Calculated properties

Calculations on LiSc4O5 in I4/m, tetragonal with r²SCAN+rVV10, for the best-conducting or the mean polarisation yield a lowest plasmon energy ħω_p (highest-conductivity or averaged polarization) of 3.29 eV.
With HSE, we obtain for Ca2NdTaO6 in Pc, monoclinic a formation energy per atom of -3.24 eV per atom.
Calculations on the AgHg2AlTe4(001) surface in I-42m, tetragonal with r²SCAN+rVV10 yield a γ_surf of 0.24 J/m2.
With Boltzmann equation in r²SCAN+U, we obtain for wolframite-type nickel molybdate in P2/c, monoclinic a coherence fraction κC/κL at 300 K (r2SCAN+U, BTE) of 4.40 % and a mean relative phonon linewidth at 300 K (r2SCAN+U) of 1.9 %.
Calculations on ZrTe4 in P4/mcc, tetragonal with r²SCAN yield a MFP below which phonons contribute 50% of κ_lat at 300 K (r²SCAN, BTE) of 52.1 nm, a 4-phonon to total scattering rate ratio for heat-carrying modes (phonon BTE, r2SCAN, 300 K) of 3.0 % and a κL/κL,bulk for a grain size of 50 nm (r2SCAN, 300 K) of 48.9 %.
Calculations on Na3Pt7B2 in R-3m, rhombohedral with r²SCAN yield a ρ_calc of 12.61 g/cm^3, an E_hull (compound itself excluded from the hull) of 30 meV atom⁻¹, a cohesive energy of 5.07 eV per atom and a total DOS at the Fermi energy of 0.42 per eV per atom.
With r²SCAN, we obtain for Pd8Au2Ge in P4/mmm (remark: the magnetic order is undecided) a magnetic moment per atom of 0.05 μ_B/atom.
With r²SCAN, we obtain for SmCoSi in P4/nmm, tetragonal (nonmagnetic calculation) a formation energy per atom of -0.67 eV per atom.
With r²SCAN+U, we obtain for Ba3V4O13 in C2/c, monoclinic a compression modulus of 45 GPa.
Calculations on RbSn3As3 in Pnma, orthorhombic with r²SCAN+rVV10 yield a ρ_calc of 5.27 g/cm^3, an E_hull (compound itself excluded from the hull) of -47 meV atom⁻¹ and a cohesive energy of 3.22 eV per atom.
Calculations on Hg2Tl7 in C2/m, monoclinic with r²SCAN, with independent particles yield a film extinction coefficient at 193 nm of 1.53, an index of refraction of the film at 193 nm of 0.60 and a layer thickness d (OD = 3, λ = 193 nm) of 77 nm.
With ensemble Monte Carlo (on r²SCAN's valleys corrected by HSE06), we obtain for CdZnTe2 in I-42d, tetragonal a relative decrease in electron velocity between the peak-velocity field and twice that field of 31 %, a maximum electron drift velocity of 1.46 10⁷ cm/s, a field required for 90% of maximum electron velocity of 10 kV/cm, a MC-simulated electron mobility μn along the applied field of 1400 cm²/Vs, an electric field at peak electron drift velocity of 13 kV/cm and an average carrier energy for electrons under a 100 kV/cm applied field of 1.105 eV.